DFT results

At the PBEsol level, the (100) face of ordered Ta0.875Nb0.125 (I4/mmm) (7.0 Å thick film) (remark: doubtful) shows a density of states N(E) averaged over approximately E_F ± 0.2 eV of 1.215 states/eV per atom.

According to HSE12, the (110) face of PdRhFe (P4/nmm) (5.7 Å thick film) has a total magnetic moment per atom of 1.66 μ_B/atom.

At the LDA level, WMoO6 (Pm) shows a harmonic average of the effective mass of holes over crystal directions of 1.702 m₀.

At the r²SCAN+rVV10 level, a neutral interstitial H atom (H_i) in Zn3Sr4Si (Pmm2) (supercell of 32 atoms) shows a density of states N(E) averaged over approximately E_F ± 0.4 eV of 0.644 states/eV per atom.